Calculated properties

monoclinic ZrO2, Be replacing Zr (Be_Zr) by DFT-HSE06 (remark: this charge state isn't settled) -> displacement of the Be atom from the lattice site (charge +2) 1.12 Å